* Nb3P2 in P4/mbm, #127: r2SCAN formation energy -0.84 eV per atom